Simulation summary

PBEsol on HSE06+D3(BJ) geometries run on a-HfO2/ML-WS2, O vacancy (charge 0; 3.2 Å into the amorphous HfO2 from the interface; nearest its centre are Hf at 1.9 Å, Hf at 1.9 Å and Hf at 2.4 Å) in a stack (remark: atoms' shifts narrowly missed their lab check; one small model of the interface) finished: initial-state contribution to the defect-induced Hf 4f binding-energy shift of an atom 3.5 Å from the defect's center = 0.04 eV, initial-state contribution to the defect-induced O 1s binding-energy shift of an atom 3.6 Å from the defect's center = 0.02 eV